DFT results

| Compound | Space group | Theory | Remark | Magnetic moment [μ_B/atom] |
|---|---|---|---|---|
| Ni3AgAs3 | Imma, #74 | r²SCAN+rVV10 | - | 0.00 |
| NbSn2Bi | C2, #5 | r²SCAN+rVV10 | - | 0.00 |
| Ti2AsF | R-3m, #166 | r²SCAN+rVV10 | the magnetic order is undecided | 0.00 |
| CaLu6SnO12 | R3, #146 | HSE06 | - | 0.00 |
| NaAgSn2F10·2H2O | P1 | r2SCAN | - | 0.00 |
| CuMnOSe | P63mc, #186 | r²SCAN+rVV10 | - | 0.00 |
| Ta2Se5 | Pm, #6 | r²SCAN+rVV10 | - | 0.00 |
| CaMn2Co5 | Cmcm, #63 | r2SCAN | the magnetic order is undecided | 1.97 |
| Ti3Co2GeC3 | P4/mmm | r2SCAN | - | 0.00 |
| HfTaMoSe6 | P63/m | r²SCAN+rVV10 | - | 0.00 |
| AgScMoO5 | P63/mmc, #194 | r2SCAN | - | 0.00 |
| Ge2Bi5 | P-1, #2 | r²SCAN+rVV10 | - | 0.00 |
| VWSn2 | C2/m, #12 | r2SCAN | - | 0.00 |
| Cu5Co13O24 | I-4m2, #119 | r²SCAN+U | - | 0.00 |
| Ba2Cl3F13 | R-3, #148 | r2SCAN | - | 0.00 |
| K2CuFe2(SH)S3 | Aem2, #39 | r2SCAN | - | 0.00 |